DFT results

r2SCAN run on NiSi (Pnma), interstitial He, most stable site, He next to 4 Si and 6 Ni finished: vibrational energy ħω of He in the fixed host (lowest of three modes) = 75 meV, vibrational energy ħω of He in the fixed host (middle of three modes) = 90 meV, vibrational energy ħω of He in the fixed host (highest of three modes) = 94 meV